DFT results

B3P2Sb (P3m1), +0.5% equibiaxial strain in (0001)
functional: r2SCAN
calculated bandgap energy: 0.5 eV